DFT results

Crystal	Space group	Method	Vacuum work function [eV]
(130) MnRuSn surface	Cmcm	DFT-r2SCAN	4.56